Calculated properties

nickel disilicide (NiSi₂) (space group Fm-3m), Co on Ni's site near Ni on Si's site | r2SCAN + defect scattering theory (remark: not checked against measurements; the real crystal may never be dilute in its defects; probably only metastable against splitting into two defects) | residual resistivity in the dilute limit 19.3 μΩ cm per at.%